Computed values

tetragonal ZnScMg$_{2}$ (P4mm), (1 1 0) slab, d$_{slab}$ = 17.8 Å
functional: DFT (LDA)
E$_{vac}$ − E$_{F}$: 3.73 eV

MnNiGe (Pnma), (001) surface, 10.5 Å film
functional: DFT (r2SCAN)
E$_{vac}$ − E$_{F}$: 4.43 eV

monoclinic In$_{2}$Ag$_{2}$Au$_{3}$ (C2/m), (1 1 0) slab, d$_{slab}$ = 7.6 Å
functional: DFT (PBEsol)
E$_{vac}$ − E$_{F}$: 4.39 eV

orthorhombic IrRuLaAsP (C222$_{1}$)
functional: OFR2
calculated band-gap energy: 0.00 eV

MgSi2O5 (Cmcm), (001) surface, 14.4 Å film
functional: hybrid DFT (HSE06)
ionization potential: 8.44 eV

trigonal AsP (P3m1), 2D sheet, 1-layer
functional: r²SCAN+D3(BJ)
mean nearest-neighbour distance: 2.366 Å
distance between the outermost atomic planes: 1.301 Å
a-axis length: 3.423 Å

Hg2Zn3S2Te3 (Imm2)
functional: Stillinger-Weber (force field)
lowest optical phonon frequency at Γ (imaginary shown as negative): 37.95 cm^-1

trigonal AlZn$_{2}$Pd$_{6}$La$_{3}$ (P-3m1)
functional: DFT (PBEsol)
ΔH$_{f}$: -0.67 eV atom⁻¹